Simulation summary

At the r2SCAN+rVV10 level, an Al atom (in C2H6Al; bonded to 2 C, and to F and O of the surface) of reacted AlMe2Cl (split into C2H6Al (on F, O and Zn) and Cl (on Zn)) on fluorinated wurtzite-phase ZnO(10$\bar{1}$0) carrying 11.9 F/nm² (coverage = 0.75/nm2) (remark: the surface is metastable, as it has a lower form; other products may be lower) shows a shortest Al–C bond length of 1.93 angstrom, a distance from Al to its farthest bonded C neighbor of 2.09 angstrom, a d(Al–F_surf) of 1.73 angstrom, a d(Al–O_surf) of 1.81 angstrom and a z − z(top heavy atom of the adsorbate-free surface) of 0.0 angstrom.

According to r2SCAN+rVV10, an Al atom (bonded to 2 C and Cl, and to N of the surface) of intact adsorbed AlMe2Cl on β-Si3N4(10-10) with 4.5 NH2 and 4.5 NH per nm² (coverage 0.76 per nm²) has a shortest Al–C bond length of 1.96 angstrom, a distance from Al to its farthest bonded C neighbor of 1.98 angstrom, an aluminum–chlorine bond length of 2.22 angstrom, a d(Al–N_surf) of 1.99 angstrom and a z − z(top heavy atom of the adsorbate-free surface) of 1.3 angstrom.